RaSn in Cmcm by r2SCAN → formation energy from the elements -0.7 eV per atom
MgZnGeO₄ in Imma, No. 74 by HSE06 → formation energy from the elements -2.0 eV per atom
Y₃Te₂Se₂ in C2/m, No. 12 by r²SCAN+rVV10 → formation energy from the elements -1.9 eV per atom
TlPb2 in P-3m1 by r2SCAN → formation energy from the elements 0.0 eV per atom